Calculated properties

bulk SiGe (F-43m) in which 3.12% of the germanium sites are occupied by selenium (impurity density 7.3×10²⁰ cm⁻³), ordered alloy supercell, periodic charge-neutral doping, pristine r2SCAN lattice constants, SOC not included by LAK on r2SCAN geometries (remark: not checked against measurements; its carriers are neither clearly free nor bound) → computed average position of the impurity-derived gap band with respect to the valence band top 1.02 eV, computed offset from the valence band maximum to the bottom of the in-gap dopant band 0.58 eV, computed top of the impurity band in the band gap, measured from the valence band maximum 1.19 eV, degree of filling of the impurity band in the forbidden gap 95 %, Se-projected weight of the in-gap impurity band 15 %, total projected weight of the in-gap impurity states on Se's neighbors 39 %
the gas-phase dissociative electron attachment e⁻ + CrO2H(NMe2) → CrO2H + NMe2⁻ by ωB97M-V//ωB97X-D3(BJ) (remark: not checked against measurements; unsure, as CCSD(T) disagrees; the double hybrid and the other functionals disagree) → thermochemical threshold at 0 K 2.61 eV
reconstructed bare β-Si3N4(0001), one impact of a neutral 50 eV Ar atom, incident 30° off normal, on a line 0.99 Å from N 1.7 Å below the top and 1.98 Å from Si 1.9 Å below the top, slab at 0 K, depth measured down from the highest host atom, negative above it by r2SCAN molecular dynamics (remark: one trajectory, not a mean) → distance from the projectile to the nearest atom at 29.4 fs 1.54 Å, distance from the projectile to the nearest atom at 30.5 fs 1.54 Å, distance from the projectile to the nearest atom at 63.5 fs 2.22 Å, distance from the projectile to the nearest atom at 130.8 fs 2.71 Å, distance from the projectile to the nearest atom at 176.8 fs 2.87 Å, distance from the projectile to the nearest atom at 215.7 fs 3.86 Å
elemental silicon-I, complex of bismuth on a lattice site and bismuth on a lattice site, M_tot = 0 μ_B at q = +2, M_tot = 1 μ_B at q = +1 by DD-r2SCAN (remark: one charge is never the lowest (negative U); the pair isn't bound at some charges; such values missed their lab check) → reorganisation energy λ for q = +2, starting at the q = +1 equilibrium geometry 0.02 eV, Huang–Rhys factor S for relaxation in charge state +2 from the geometry of charge state +1 1.0, accepting-mode phonon energy ħΩ for charge state +2, along the +2/+1 configuration coordinate 19 meV, reorganisation energy λ for q = +1, starting at the q = +2 equilibrium geometry 0.02 eV, Huang–Rhys factor S for relaxation in charge state +1 from the geometry of charge state +2 0.87, accepting-mode phonon energy ħΩ for charge state +1, along the +2/+1 configuration coordinate 17 meV
RuCp2 adsorbed on GaN(10-10), with one NH2 on each top Ga and one H on each top N, molecularly adsorbed at 1.01 per nm² by HSE06-D3//r2SCAN+rVV10 (remark: not checked against measurements) → adsorption energy, defined as E(adsorbate/surface) − E(surface) − E(free adsorbate) -0.66 eV
β-gallium sesquioxide in C2/m, complex of an oxygen interstitial and an oxygen interstitial, charge 0, at a 3-fold site of O, C1 but nearly Cs symmetry, local vibrational mode: the highest of 2, mainly a stretch of O-O by DFT-r2SCAN (remark: its lab check passed, but had no case like this) → vibrational frequency in the harmonic approximation 976 1/cm, harmonic frequency calculated in the 80-atom host supercell with one k-point 960 1/cm, ω_harm (¹⁸O substituted for ¹⁶O at both defect O atoms) 952 1/cm, harmonic wavenumber after ¹⁶O → ¹⁸O isotope substitution at an O site 1.47 Å from the defect O atom 946 1/cm
perovskite SrTiO3 with 4 Ba for Sr in 8 formula units, one quasi-random cell, (111) film at 0% biaxial strain, space group Cc, pseudocubic axes a ≤ b ≤ c by DFT (LDA) (remark: not checked against measurements; for one orientation of the dopants; omits the quantum motion that keeps real SrTiO3 non-polar; includes local shifts around the defects) → avg. Ti polar shift ∥ a 0.051 Å, site-averaged Ti polar displacement δb 0.048 Å, mean Ti polar displacement ⟨uc⟩ 0.048 Å
a 4-atom Ni cluster on bare wurtzite ZnO(10-10), lowest form found, unreacted with the surface by DFT-PBEsol (remark: the same calculation in r2SCAN+rVV10 missed its lab check; the intact adatom is only metastable; rests on an intact structure that is metastable against reacting with the surface; the flat form isn't level) → binding energy of one atom to the rest of the adsorbed cluster, relative to an isolated adatom (positive if bound) 1.00 eV
bilayer of H-MoSeTe (Te-Mo-Se from the bottom) on H-MoSeTe (Se-Mo-Te from the bottom) in AbA AcA stacking, atomic planes listed from the bottom, A/B/C for anions and a/b/c for cations by optB86b-vdW (remark: not checked against measurements; sensitive to the choice of valence shells) → energy measured from that of the AbA BaB registry 90.18 meV per unit cell, van der Waals gap (distance between facing atomic planes) 4.144 Å
gas-phase fragmentation of the TeCl(NiPr2)⁻ anion to Te(NiPr2)⁻ and atomic chlorine by ωB97M-V//ωB97X-D3(BJ) (remark: not checked against measurements) → 0 K dissociation energy 2.71 eV
the gas-phase dissociation Mn(OH)(acac)⁺ → Mn(acac)⁺ + OH, acac: acetylacetonato by ωB97M-V//ωB97X-D3(BJ) (remark: not checked against measurements) → 0 K dissociation energy 2.93 eV
gas-phase dissociation LaH(tBu)2 → La(tBu)2 + H by B2GP-PLYP-D3(BJ)//ωB97X-D3(BJ) (remark: not checked against measurements) → BDE(0 K) 2.81 eV
a Si dangling bond (backed by three O) near the interface of SiO2 on Si0.75Ge0.25(001) strained to Si, 3.6 Å into the amorphous SiO2 from interface 2, total charge 0, reaction: Si-H + H2S → Si-SH + H2 by DFT-HSE06 (remark: one path at one site in one model; the products have a lower arrangement; not checked against measurements) → reverse activation energy 1.95 eV, ΔE = E_final − E_initial -0.17 eV
RuO4(a) → RuO3(a) + O(a) on RuAl(110)-Al/Ru by r2SCAN+rVV10//rev-vdW-DF2 (remark: this method puts whole depositions too far uphill; the slab's lower magnetic state isn't used) → ΔE of reaction with adsorbates at infinite separation -0.18 eV
Ru substituting for Ni at the Σ7 (321)[-111] symmetric tilt grain boundary in CsCl-type NiAl, one solute atom per 0.92 nm² by DFT-PBEsol (remark: not checked against measurements) → lowest segregation energy, referenced to a substitutional site in bulk NiAl (negative values favour segregation) -0.13 eV
zinc blende Al0.67Sc0.33N with As on 2.08% of the anion sites, zero stress, one Al32Sc16N47As special quasirandom structure (SQS) by r2SCAN+rVV10 → cell volume divided by the number of cation sites 23.63 Å³
MgSiO3 (amorphous), one triplet O2 molecule, static structure, most stable location in one simulation box, center-to-nearest-atom distance in undisturbed glass: 2.44 Å, shortest contact: O···Mg 2.62 Å by r2SCAN+rVV10 (remark: a learned potential made the glass; bonds of the glass change; the search can miss sites where the gas takes an electron or reacts) → net Bader charge on the molecule -0.09 e, spin population on the molecule normalised to that of the free molecule 0.97, molecular bond length 1.226 Å, largest single-atom displacement of the glass network 0.43 Å, strain energy stored in the glass 0.11 eV
amorphous InGaZnO_x (In/Ga/Zn molar ratio 2/1/3), O atom (bonded to 1 In and 3 Zn; 3.44 Å from the defect) at an O vacancy holding one H (charge -1; as H on metal; the missing O was bonded to 2 In and 2 Zn; nearest metals Zn at 1.7 Å, In at 1.8 Å, Zn at 2.0 Å, In at 2.4 Å and In at 3.5 Å) by HSE06 on r2SCAN geometries (remark: such values missed their lab check; a learned potential made the glass; it may ionize in a larger cell; metals trap two of the electrons, and in HSE06 such forms are almost never as stable as charge +1) → nuclear quadrupole coupling constant C_Q of ¹⁷O -2.73 MHz
aqueous conversion of [Fe(C6H4O2)(OH)(H2O)2]⁻ (distorted trigonal bipyramidal, quintet, ligand bound by 2 phenolic O) to [Fe(C6H4O2)(OH)(H2O)]⁻ (tetrahedral, quintet, ligand bound by 2 phenolic O), balanced by liquid water; ligand, in any protonation state: catecholate by LC-ωPBE-D3(BJ)/SMD//B3LYP-D4 with no outer waters (remark: not checked against measurements) → standard Gibbs free energy change at 25 °C -6.8 kJ/mol
zinc-blende AlAs in F-43m, vacancy of As next to interstitial H, charge -1, Cs symmetry, local vibrational mode: the 3rd highest of 5, a bend or wag of H across its bonds to Al and Al by DFT-r2SCAN → vibrational frequency in the harmonic approximation 515 1/cm, harmonic frequency calculated in the 64-atom host supercell with one k-point 505 1/cm
α-cristobalite SiO2(101) with 4.9 single silanols per nm², one impact of a neutral 25 eV Ar atom, incident along the normal, on a line that passes 0.60 Å from H 0.1 Å above the top and 1.31 Å from O 0.3 Å below the top, slab at 0 K, depths below the host's highest atom, negative above it by r2SCAN molecular dynamics (remark: the total energy wasn't well conserved; one trajectory, not a mean) → potential energy gain after 33.9 fs 4.57 eV, potential energy gain after 42.4 fs 7.46 eV, potential energy gain after 63.4 fs 12.69 eV, potential energy gain after 94.3 fs 13.26 eV, potential energy gain after 137.4 fs 12.88 eV, potential energy gain after 218 fs 9.99 eV
amorphous In-Ga-Zn oxide (In:Ga:Zn = 5:1:3), O atom (bonded to 2 In and 2 Zn; 2.55 Å from the defect) (the higher in coupling of 2 such) at an O vacancy with one H 3.0 Å away (charge -1; as H on metal; the missing O was bonded to 1 Ga and 2 Zn; the metals nearest to the vacant site are Ga at 1.6 Å, Zn at 1.7 Å, Zn at 2.0 Å, Zn at 3.0 Å and Zn at 3.2 Å) by LAK on r2SCAN geometries (remark: such values missed their lab check; a learned potential made the glass; it may ionize in a larger cell; metals trap two of the electrons, and in HSE06 such forms are almost never as stable as charge +1) → nuclear quadrupole coupling constant C_Q of ¹⁷O 2.43 MHz
cleavage of the Si–Ge bond by aqueous F⁻ in the SiF3-Ge(SiH3)3 cluster model of SiGe, 3 additional explicit H₂O, etchant at 1 mol L⁻¹, associative reaction path by LC-ωPBE-D3(BJ)/SMD//B3LYP-D4 (remark: this method missed its lab check; rough, as its top isn't a saddle; ωB97M-V's barriers for Ge and SiGe are far above those from measured etch rates) → effective activation Gibbs energy at 25 °C (maximum rise above the lowest preceding minimum, reactants included) 40.4 kJ/mol, lg(k/s⁻¹) per bond from Eyring theory at 25 °C and c(etchant) = 1 mol/L 5.7
Sc/V co-substituted rutile TiO2 (1 Sc and 1 V per 16 f.u., each replacing one Ti), lowest-energy config. found, stress = 0, SG Cm by HSE06 on r2SCAN+rVV10 geometries (remark: not checked against measurements) → computed band gap 3.09 eV
Ti adatom on Ni(100) by r2SCAN+rVV10 (remark: this method missed its lab check on metal adatoms) → ΔE_ads from the free atom (negative = exothermic) -5.344 eV
one H atom on free-standing graphene with a six-atom hole (one ring) whose 6 rim atoms each carry one H by r2SCAN+rVV10 (remark: not checked against measurements; roughly relaxed, and needn't be a minimum or a saddle) → energy at the narrowest point of the widest pore, relative to the free atom 0.06 eV
rhombohedral lanthanum aluminium oxide, substitutional chromium impurity at the aluminum site, M_tot = 2 μ_B at q = +1, M_tot = 3 μ_B at q = 0 by DFT-r2SCAN → generalized coordinate change ΔQ, charge states +1/0 1.61 amu^½ Å, ΔR_max between charge states +1 and 0 0.08 Å
Ge at the Σ19 symmetric tilt grain boundary of bcc Mo with boundary plane (116) and tilt axis [1-10], solute swapped for a Mo atom 1.6 Å from the plane of the boundary, one per 0.61 nm² of boundary area by DFT-r2SCAN (remark: this method missed its lab check) → E_seg vs. substitutional solute in bulk Mo (E_seg < 0: segregation favored) -0.47 eV
bare amorphous InGaZnO4, reaction SiCl4 → SiCl3* + Cl* (dissociative adsorption), 1.16 nm² cell by RPBE//r2SCAN+rVV10 (remark: not checked against measurements; one patch of a glass that a learned potential made) → binding energy of the reactant to the surface (negative if bound) 0.44 eV, ΔE_rxn (separated reactants → product) -1.19 eV, ΔE from the isolated reactants to the product at the lowest-energy site found -1.67 eV
a-InGaO (In:Ga = 1:5), In atom (neighbours O at 2.01, 2.13, 2.14, 2.16 and 2.23 Å; nearest metal In at 3.15 Å), melt-quench model no. 5, without defects by DFT-r2SCAN (remark: not checked against measurements; a learned potential made the glass) → initial-state In 1s core-level shift (CLS) from the mean In binding energy in the defect-free film 0.09 eV
the gas-phase ligand exchange RuOF4 + AlH(CH3)2 → RuH(O)F3 + Al(CH3)2F by transition-state theory with Eckart tunneling on r2SCAN-D4//ωB97X-D3(BJ) (remark: not checked against measurements; a far lower saddle may exist; overstated, as the saddle lies below the reactants) → common logarithm of the high-pressure limiting rate coefficient in cm³ molecule⁻¹ s⁻¹ at 100 °C -9.5, common logarithm of the high-pressure limiting rate coefficient in cm³ molecule⁻¹ s⁻¹ at 200 °C -9.7, common logarithm of the high-pressure limiting rate coefficient in cm³ molecule⁻¹ s⁻¹ at 300 °C -10.2, common logarithm of the high-pressure limiting rate coefficient in cm³ molecule⁻¹ s⁻¹ at 400 °C -10.8
gaseous SbCl3(NHMe2), name: trichloro(dimethylamine)antimony by binary-encounter-Bethe (BEB) theory on G0W0 levels//ωB97X-D3(BJ) (remark: not checked against measurements) → electron ionization (EI) cross-section peak energy 68 eV